1. Ag4Au2Cu [Immm]: HSE (remark: doubtful: the cell and its end members may not have kept one structure) energy of mixing from Ag6Cu and Au6Cu in the Immm structure -28.98 meV/atom